We ran AMSET without the carriers' screening of phonons (r2SCAN's bands fitted to HSE06's, with spin-orbit coupling) on Mg₄P₃Rb [R3̄m] and found that its relative contribution of polar optical phonons to electron scattering in the pure crystal at 900 K is 90 %, its AMSET peak σS² along the most favourable axis divided by σS² along the least favourable axis at equal n-type doping and 900 K is 52.0, its peak n-type thermoelectric power factor S²σ at 900 K along the most favorable axis, from AMSET is 21.3 μW/(cm K²), its electron conductivity σ_n at 900 K (10¹⁹ electrons/cm³, AMSET) is 17 S/cm and its μ_n from AMSET at 900 K and 10¹⁹ electrons/cm³ is 11 cm²/(V s). When the SSe₄Zn₅(312) surface [I4̄] is calculated with r²SCAN, the surface energy is 0.45 J m-2. We ran r2SCAN+DMFT at 600 K with a fixed double counting on AlCo₆Fe₅ [Immm] and found that its sensitivity of the electrical resistivity to a factor-of-ten decrease in the assumed scattering rate is 5 %, its DMFT power factor in the paramagnetic state at 600 K is 0.5 μW/(cm K²) and its paramagnetic-state electron thermal conductivity at 600 K from dynamical mean-field theory is 12.6 W/(m K). When RbAuSe [Cmcm] is calculated with r2SCAN+rVV10, the K_0 is 19 GPa. When Zr5Bi [R32] is calculated with r²SCAN, the width of the photon-energy interval showing hyperbolic behaviour is 0.00 eV, the chroma √(a*² + b*²) is 2, the L* value is 81, the CIE a* is 0.00, the CIE b* is 2 and the smallest principal plasma frequency ħω_p is 2.23 eV. We ran r²SCAN on chalcopyrite CaGeN₂ and found that its calculated E_g^dir is 3.27 eV. When Ga₂P₄SnZn [I4̄2m] is calculated with an optimally tuned hybrid (PBE-based, with a spin-orbit correction), the calculated difference between the minimum direct gap and the fundamental gap with the optimally tuned hybrid functional is 0.04 eV. We ran r2SCAN+rVV10 on NaSb₂Zn [Pmmn] and found that its mean atomic volume is 26.1 Å3/atom. When LaPtIn4 [Cmcm] is calculated with r²SCAN, the magnetic moment is 0.00 μ_B/atom. We ran r2SCAN+U on gamma-CoO₆V₂ [P1̄] and found that its minimum optical phonon frequency at q = 0 is 103 cm^-1. We ran r²SCAN on GeSr₂Zn₃ [Cm] (wavelength: 1000, thickness: 10) and found that its CIE b* is 0.0, its chroma √(a*² + b*²) is 2, its solar absorptivity of a planar surface is 46 %, its luminous transmittance in daylight (10 nm film) is 22 %, its width of the photon-energy interval showing hyperbolic behaviour is 0.00 eV and its reflectance difference between polarizations at 1000 nm is 13 points. We ran r²SCAN on Co4SnSb12 [Im-3] and found that its v_F (rms) is 4.36 10⁵ m/s, its Drude plasma frequency for E ∥ a is 2.88 eV, its plasma frequency along the b axis is 2.88 eV and its c-axis plasma frequency is 2.88 eV. We ran B3LYP on HfO₄Zn₂ [P4₁22] and found that its calculated VBM–CBM gap is 4.78 eV. When the (11-20) surface of Bi6SnO12 [R-3] is calculated with r²SCAN (remark: perhaps lowered by a distortion), the surface energy is 0.24 J m-2. When Cu2MgSiS4 [Pmn21] is calculated with r2SCAN+rVV10, the fully quasi-harmonic mean linear thermal expansivity at T = 300 K computed with r2SCAN is 8.8 ×10⁻⁶ K⁻¹, the proportion of the positive part of the thermal expansion coefficient α at 300 K cancelled by phonons with Grüneisen parameter γ < 0, from the r2SCAN functional is 3 % and the mean linear CTE mismatch with 17 × 10⁻⁶/K at 300 K (dispersion-corrected r2SCAN) is 8.53 ×10⁻⁶ K⁻¹. We ran r²SCAN on In₂SnSrZn [I4mm] and found that its K_0 is 46 GPa.